{"compound": "Hg3Be4Te7", "space_group": "C2, monoclinic", "system": "carriers: both", "method": "HSE06 with spin-orbit coupling where it matters, averaged at 300 K", "mean hole mass in HSE06 [mₑ]": 0.45}
{"compound": "CsSmCdTe3", "space_group": "Cmcm, orthorhombic", "method": "HSE06 with spin-orbit coupling where it matters, averaged at 300 K, over all directions", "remark": "without spin-orbit coupling", "mean hole mass in HSE06 [mₑ]": 0.49}
{"compound": "WAs2Te2", "space_group": "R3m, rhombohedral", "method": "HSE06 with spin-orbit coupling where it matters, averaged at 300 K, over all directions", "mean hole mass in HSE06 [mₑ]": 0.52}
{"compound": "ZnAl2SnN4", "space_group": "Pc", "method": "HSE06 with spin-orbit coupling where it matters, averaged at 300 K, over all directions", "mean hole mass in HSE06 [mₑ]": 2.15}
{"compound": "AgMg2AlSe4", "space_group": "I-42m, tetragonal", "method": "HSE06 with spin-orbit coupling where it matters, averaged at 300 K, over all directions", "mean hole mass in HSE06 [mₑ]": 2.05}
{"compound": "gamma-GeSe", "space_group": "P63mc, hexagonal", "system": "carriers: holes", "method": "HSE06 with spin-orbit coupling where it matters, averaged at 300 K, over all directions", "mean hole mass in HSE06 [mₑ]": 0.49}
{"compound": "MgZn2As2", "space_group": "P-3m1", "method": "HSE06 with spin-orbit coupling where it matters, averaged at 300 K", "mean hole mass in HSE06 [mₑ]": 0.71}
{"compound": "Cd2TeS", "space_group": "R3m, rhombohedral", "system": "carriers: both", "method": "HSE06 with spin-orbit coupling where it matters, averaged at 300 K, over all directions", "mean hole mass in HSE06 [mₑ]": 0.31}
{"compound": "MgSi7C7", "space_group": "P3m1", "method": "HSE06 with spin-orbit coupling where it matters, averaged at 300 K, over all directions", "mean hole mass in HSE06 [mₑ]": 1.00}
{"compound": "Mg2CdAs2", "space_group": "P-3m1, trigonal", "method": "HSE06 with spin-orbit coupling where it matters, averaged at 300 K", "mean hole mass in HSE06 [mₑ]": 0.40}
{"compound": "HfSe2S", "space_group": "P21/m, monoclinic", "system": "carriers: both", "method": "HSE06 with spin-orbit coupling where it matters, averaged at 300 K, over all directions", "mean hole mass in HSE06 [mₑ]": 1.29}
{"compound": "Cd2Sn2Sb3As", "space_group": "C2, monoclinic", "method": "HSE06 with spin-orbit coupling where it matters, averaged at 300 K, over all directions", "mean hole mass in HSE06 [mₑ]": 0.27}